Simulation summary

Q: What does EAM (force field) give for CsCl-type MgPd (+1% uniaxial strain along [001]) (remark: without LO-TO splitting)?
A: The top zone-centre optical mode is 282 cm⁻¹.

Task: estimate the DFT-PBEsol result for VHfAs2Cl2 in P2/m (at 0.5 GPa).
Answer: electronic density of states near the Fermi level (within about 0.2 eV) 0.458 states/eV per atom, spin polarisation near the Fermi level 31.22 % and maximum local spin moment 1.318 μB